Simulation summary

crystal	symmetry	system	theory	remark	result	lab value
NbCrCo	Imma	-	HSE06 hybrid DFT	-	N(E) within ~0.2 eV of EF 0.625 states/eV per atom	-
B2 CoFe	-	-	DFT-LDA	-	N(E) within ~0.2 eV of EF 0.931 states/eV per atom; Fermi-surface average of vF 3.220 10⁵ m/s; spin polarization near the Fermi level -66.12 %; largest local spin magnetic moment μ_spin 2.578 Bohr magnetons	ordered moment = 3.05 μB (ordered CsCl type, for Fe, approximate)
NbW	Fd-3m	-	DFT (PBEsol)	-	N(E) within ~0.2 eV of EF 0.617 states/eV per atom; Fermi-surface average of vF 7.683 10⁵ m/s; direction-averaged Drude plasma frequency 8.169 eV; direction-averaged ρλ 6.644 10⁻¹⁶ Ω m²; structural energy difference relative to the Cmmm form -18.53 meV per atom	-
LaGa3Al2	P-3m1	-	HSE06 hybrid DFT	-	N(E) within ~0.2 eV of EF 0.256 states/eV per atom	-
AgAlSn	F-43m	on the lattice of PtAlSn	r²SCAN+rVV10	-	N(E) within ~0.2 eV of EF 0.259 states/eV per atom; Fermi-surface average of vF 11.14 10⁵ m/s; direction-averaged Drude plasma frequency 6.689 eV; direction-averaged ρλ 13.08 10⁻¹⁶ Ω m²	-
ScNi2Si2	I4/mmm	-	vdW-DF-C09	-	N(E) within ~0.2 eV of EF 0.722 states/eV per atom	-
VIr	P2_1/m	-	r2SCAN meta-GGA	-	N(E) within ~0.2 eV of EF 0.908 states/eV per atom; Fermi-surface average of vF 3.405 10⁵ m/s; direction-averaged Drude plasma frequency 5.108 eV; direction-averaged ρλ 8.140 10⁻¹⁶ Ω m²	-
Ni2Si	Pmmn	on the lattice of Ni2Ge	LDA (VWN)	-	N(E) within ~0.2 eV of EF 0.386 states/eV per atom	-
MoS3	Imma	+2% biaxial strain in the (001) plane, other dimensions held	DFT-LDA	-	N(E) within ~0.2 eV of EF 0.703 states/eV per atom	-
SrPd2P4	I4/mmm	-	r²SCAN-L	-	N(E) within ~0.2 eV of EF 0.138 states/eV per atom	-
Co2Si3	P-3m1	-	OFR2	-	N(E) within ~0.2 eV of EF 0.307 states/eV per atom	-
NbRu2Al	Fm-3m	+1% uniaxial strain along [111]	AM05	-	N(E) within ~0.2 eV of EF 0.082 states/eV per atom; strain energy per atom 1.335 meV per atom; σ (uniaxial, tension positive) 3.038 GPa	-
ScCu2	P6/mmm	on the lattice of ScZn2	optB88-vdW	-	N(E) within ~0.2 eV of EF 0.752 states/eV per atom; Fermi-surface average of vF 4.186 10⁵ m/s	-
δ′-NbN	P6_3/mmc	at 10 GPa	DFT-LDA	-	N(E) within ~0.2 eV of EF 0.194 states/eV per atom; Fermi-surface average of vF 5.066 10⁵ m/s	-
Ti2Ga3N5	Imm2	on the lattice of Sc2Ga3N5	DFT (PBEsol)	-	N(E) within ~0.2 eV of EF 0.414 states/eV per atom	-
NbSn	P2_13	-	HISS	-	N(E) within ~0.2 eV of EF 0.318 states/eV per atom	-
TiCo2Al2	I4/mmm	at 2 GPa	HSE06 hybrid DFT	doubtful: it relaxed to a cell whose proportions differ from the given one's by over 8%	N(E) within ~0.2 eV of EF 0.434 states/eV per atom; spin polarization near the Fermi level -17.56 %; largest local spin magnetic moment μ_spin 1.844 Bohr magnetons	-
Y3FeNi2	P4/mmm	-	DFT (PBEsol)	-	N(E) within ~0.2 eV of EF 0.673 states/eV per atom; shear modulus (VRH average) 41.44 GPa; modulus of elasticity (Hill average) 108.7 GPa; elastic stiffness coefficient c11 173.0 GPa; elastic stiffness coefficient c12 50.01 GPa; elastic stiffness coefficient c13 63.65 GPa	-
ZrNiSi	P4/nmm	-	DFT-LDA	-	N(E) within ~0.2 eV of EF 0.586 states/eV per atom	-
ZrTiNi2Ge4	P4mm	at 5 GPa	r²SCAN+rVV10	-	N(E) within ~0.2 eV of EF 0.641 states/eV per atom	-
In2GaBi3	I-4m2	-	r2SCAN meta-GGA	-	N(E) within ~0.2 eV of EF 0.072 states/eV per atom	-
CaLaMg4	Immm	-	HSE06 hybrid DFT	-	N(E) within ~0.2 eV of EF 0.839 states/eV per atom	-
In4RhCu	I422	-	DFT (PBEsol)	-	N(E) within ~0.2 eV of EF 0.414 states/eV per atom	-
L12 Fe3Ga	-	-1% biaxial strain in the (001) plane	vdW-DF2	-	N(E) within ~0.2 eV of EF 0.557 states/eV per atom; Fermi-surface average of vF 2.630 10⁵ m/s; spin polarization near the Fermi level -33.22 %; largest local spin magnetic moment μ_spin 2.376 Bohr magnetons; strain energy per atom 0.790 meV per atom; ⟨σ∥⟩ (tension positive) -1.054 GPa	unstrained Fe3Ga (Fm-3m): ordered moment = 2.18 μB (for Fe, 298 K, site D)
MnNi3Ga2	P-3m1	+0.75% biaxial strain in the (0001) plane	r2SCAN meta-GGA	-	N(E) within ~0.2 eV of EF 0.590 states/eV per atom; spin polarization near the Fermi level -29.71 %; largest local spin magnetic moment μ_spin 3.823 Bohr magnetons; strain energy per atom 1.528 meV per atom; ⟨σ∥⟩ (tension positive) 2.591 GPa	-
TiWCu	P4/nmm	-	DFT (PBEsol)	-	N(E) within ~0.2 eV of EF 0.522 states/eV per atom; shear modulus (VRH average) 90.63 GPa; modulus of elasticity (Hill average) 235.8 GPa; elastic stiffness coefficient c11 318.4 GPa; elastic stiffness coefficient c12 151.7 GPa; elastic stiffness coefficient c13 130.9 GPa	-
Rh	I4/mmm	-	TPSS	-	N(E) within ~0.2 eV of EF 1.479 states/eV per atom; Fermi-surface average of vF 5.295 10⁵ m/s	-
V2NiSi	P4/mmm	-	HSE06 hybrid DFT	-	N(E) within ~0.2 eV of EF 0.595 states/eV per atom; Fermi-surface average of vF 4.404 10⁵ m/s	-
Co2GaGe	Fm-3m	-	DFT-LDA	-	N(E) within ~0.2 eV of EF 0.609 states/eV per atom; Fermi-surface average of vF 3.243 10⁵ m/s; spin polarization near the Fermi level 3.05 %; largest local spin magnetic moment μ_spin 0.512 Bohr magnetons	-
Ca2YCu3	P4/mmm	-	HISS	-	N(E) within ~0.2 eV of EF 0.588 states/eV per atom	-
NiPdZn2As2	P-4m2	+1.5% uniaxial strain along [100], other dimensions held	r2SCAN meta-GGA	-	N(E) within ~0.2 eV of EF 0.323 states/eV per atom	-
Zr2Au3In2	R-3m	-	HSE06 hybrid DFT	-	N(E) within ~0.2 eV of EF 0.509 states/eV per atom	-